At the DFT (PBEsol) level, Bi2VMnBr2 (Pm) (remark: not the ground state) shows an average distance from the Bi site to its 3 nearest neighbors of 2.842 Å.